{"compound": "intermetallic MoPd4", "space_group": "I4/mmm, #139", "method": "TM", "density of states N(E) averaged over approximately EF ± 0.2 eV [states/eV per atom]": 1.015}
{"compound": "Sn2Pb3Si3", "space_group": "Amm2", "system": "+0.75% biaxial strain in the (001) plane", "method": "r2SCAN", "remark": "doubtful: the k-mesh, or the interpolation on it, may be too coarse", "density of states N(E) averaged over approximately EF ± 0.2 eV [states/eV per atom]": 0.122}
{"compound": "A15 Ta3Au", "space_group": "Pm-3n", "system": "-3% biaxial strain in the (111) plane, other dimensions held", "method": "PBEsol", "density of states N(E) averaged over approximately EF ± 0.2 eV [states/eV per atom]": 1.347, "strain energy [meV/atom]": 49.60, "average in-plane stress (tensile positive) [GPa]": -16.25}
{"compound": "Sc5PSe4", "space_group": "I4/m, #87", "system": "P = 8 GPa", "method": "SG4", "density of states N(E) averaged over approximately EF ± 0.2 eV [states/eV per atom]": 0.458}
{"compound": "hafnium tantalum tin selenide HfTaSnSe6", "space_group": "Cm, #8", "method": "r²SCAN-L", "density of states N(E) averaged over approximately EF ± 0.2 eV [states/eV per atom]": 0.250}
{"compound": "CoPtAs", "space_group": "F-43m", "method": "HSE06", "density of states N(E) averaged over approximately EF ± 0.2 eV [states/eV per atom]": 0.411, "DOS spin polarization near EF [%]": -7.44, "largest atomic spin magnetic moment [μB]": 1.705}
{"compound": "Sc5SeS4", "space_group": "Immm, #71", "system": "ε_[100] = -1.5%, uniaxial", "method": "LDA", "density of states N(E) averaged over approximately EF ± 0.2 eV [states/eV per atom]": 0.567}
{"compound": "Fe3RhSi4", "space_group": "R3", "method": "HSE12s", "density of states N(E) averaged over approximately EF ± 0.2 eV [states/eV per atom]": 0.175, "DOS spin polarization near EF [%]": 11.01, "largest atomic spin magnetic moment [μB]": 2.865}
{"compound": "PbCd2Se2Te", "space_group": "P3m1", "system": "on the lattice of PbMg2Se2Te", "method": "rMS-RPBEl", "density of states N(E) averaged over approximately EF ± 0.2 eV [states/eV per atom]": 0.075}
{"compound": "Mn2Pd4InSb", "space_group": "R-3m", "method": "PBEsol", "density of states N(E) averaged over approximately EF ± 0.2 eV [states/eV per atom]": 0.477, "DOS spin polarization near EF [%]": -22.46, "largest atomic spin magnetic moment [μB]": 3.976}
{"compound": "scandium copper carbide Sc2CuC2", "space_group": "C2/m, #12", "method": "WC", "density of states N(E) averaged over approximately EF ± 0.2 eV [states/eV per atom]": 0.459}
{"compound": "intermetallic CoPd", "space_group": "R-3m, #166", "system": "P = 12 GPa", "method": "LDA", "density of states N(E) averaged over approximately EF ± 0.2 eV [states/eV per atom]": 1.031, "Fermi-surface average of vF [10⁵ m/s]": 3.726, "DOS spin polarization near EF [%]": -71.10, "largest atomic spin magnetic moment [μB]": 1.807, "MAE per atom (> 0 for easy axis) [meV/atom]": 0.114, "MAE per unit volume (positive for easy-axis anisotropy) [MJ/m³]": 1.513, "experiment": "CoPd (phase not stated) at ambient pressure: ordered moment 1.97 μB (for Co, neutron diffraction)"}
{"compound": "GeSiC", "space_group": "P-3m1, #164", "method": "optB88-vdW", "density of states N(E) averaged over approximately EF ± 0.2 eV [states/eV per atom]": 0.174}
{"compound": "intermetallic HfZrAg8", "space_group": "C2/m, #12", "system": "ε_[100] = +2.4%, uniaxial", "method": "r²SCAN+SOC", "density of states N(E) averaged over approximately EF ± 0.2 eV [states/eV per atom]": 0.410}
{"compound": "Sr3Tl", "space_group": "P4/mmm", "system": "on the lattice of Sr3Al", "method": "r2SCAN", "remark": "doubtful", "density of states N(E) averaged over approximately EF ± 0.2 eV [states/eV per atom]": 0.912, "Fermi-surface average of vF [10⁵ m/s]": 3.737}
{"compound": "Hg3CdS3Se", "space_group": "R3m, #160", "method": "WC", "density of states N(E) averaged over approximately EF ± 0.2 eV [states/eV per atom]": 0.415}
{"compound": "Re2Y2CSi2", "space_group": "C2/m, #12", "system": "P = 12 GPa", "method": "r2SCAN", "density of states N(E) averaged over approximately EF ± 0.2 eV [states/eV per atom]": 0.489}
{"compound": "barium magnesium copper phosphide BaMgCu2P2", "space_group": "P-3m1, #164", "system": "(10-10) biaxial strain, ε = +1.5%", "method": "r2SCAN", "density of states N(E) averaged over approximately EF ± 0.2 eV [states/eV per atom]": 0.092, "strain energy [meV/atom]": 3.418, "average in-plane stress (tensile positive) [GPa]": 1.946}
{"compound": "intermetallic CrCo3", "space_group": "Pmmn, #59", "system": "lattice fixed to that of CrRu3", "method": "LDA", "remark": "doubtful", "density of states N(E) averaged over approximately EF ± 0.2 eV [states/eV per atom]": 1.234, "DOS spin polarization near EF [%]": -44.35, "largest atomic spin magnetic moment [μB]": 2.036}
{"compound": "tantalum titanium oxide TaTi2O6", "space_group": "P312, #149", "method": "LDA", "density of states N(E) averaged over approximately EF ± 0.2 eV [states/eV per atom]": 0.691, "DOS spin polarization near EF [%]": 30.55, "largest atomic spin magnetic moment [μB]": 0.268}
{"compound": "vanadium tetraphosphide", "space_group": "C2/c, #15", "system": "(100) biaxial strain, ε = +1%", "method": "r2SCAN", "density of states N(E) averaged over approximately EF ± 0.2 eV [states/eV per atom]": 0.469, "strain energy [meV/atom]": 2.307, "average in-plane stress (tensile positive) [GPa]": 2.327}
{"compound": "Y3SnN", "space_group": "Pm-3m", "method": "HSE06", "remark": "doubtful", "density of states N(E) averaged over approximately EF ± 0.2 eV [states/eV per atom]": 0.413}
{"compound": "gold tin antimonide Au2SnSb", "space_group": "P4/mmm, #123", "system": "ε_[110] = -1.6%, uniaxial", "method": "r2SCAN", "density of states N(E) averaged over approximately EF ± 0.2 eV [states/eV per atom]": 0.422, "Fermi-surface average of vF [10⁵ m/s]": 12.05, "strain energy [meV/atom]": 3.290, "uniaxial stress σ (positive in tension) [GPa]": -2.970}
{"compound": "intermetallic Zr2FeCo2", "space_group": "Immm, #71", "method": "r2SCAN", "density of states N(E) averaged over approximately EF ± 0.2 eV [states/eV per atom]": 0.851, "DOS spin polarization near EF [%]": -14.33, "largest atomic spin magnetic moment [μB]": 2.587}